r²SCAN with a full core hole predicts that the O atom (of those within 4 Å) whose 1s level changes most at an O vacancy (charge +2) in amorphous In-Ga-Zn oxide (In:Ga:Zn = 3:2:1) (remark: such values missed their lab check; a learned potential made the glass; some sites aren't minima in HSE06; some sites include a lasting rearrangement of the glass) has an O K-edge XANES centre-of-gravity shift relative to the defect-free host at the same atom, averaged over the 3 sites coordinated by 3 In of -0.10 eV, a shift of the intensity-weighted mean energy of the oxygen K-edge absorption from the same atom's defect-free value, averaged across the 4 sites where the absorber is bound to 3 In and 1 Ga of 0.14 eV, an O K-edge XANES centre-of-gravity shift relative to the defect-free host at the same atom, averaged over the 3 sites coordinated by 4 In of 0.08 eV, a shift of the intensity-weighted mean energy of the oxygen K-edge absorption from the same atom's defect-free value, averaged across the 3 sites where the absorber is bound to 1 In and 2 Ga of -0.23 eV, a site-matched ΔEc of the O K edge relative to the pristine host, averaged over 5 sites bonded to 1 In, 1 Ga and 1 Zn of -0.10 eV and a site-matched ΔEc of the O K edge relative to the pristine host, averaged over 3 sites bonded to 1 In, 1 Ga and 2 Zn of -0.24 eV.